Computed values

CuAlSiTe4 (space group I-4), -3% biaxial strain in the (001) plane by PBEsol -> volume 27.9 Å³/atom